With optPBE-vdW, we obtain for actinium oxychloride [P4/nmm] (remark: doubtful: it includes the strain energy of another functional's geometry) an E_f of -3.45 eV/atom.
Calculations on the Ba-Au-Cu compound Ba₂AuCu [R3m] with SevenNet-0 (machine-learned potential) yield an E_f of -0.43 eV/atom.
With PBEsol, we obtain for the Ti-Al-Ga compound Ti₉Al₄Ga₂ [Cm] an E_f of -0.33 eV/atom.
Calculations on Mg3Pb3Cu4In4 [C2/m] with PET-OMat-S (machine-learned potential) yield an E_f of 0.05 eV/atom.